Computed values

According to PBEsol, tetragonal barium acetylide (BaC2) (I4/mmm, no. 139) (at the lattice parameters of SrC2) (remark: without LO-TO splitting) has a highest zone-center phonon of 1913 cm-1.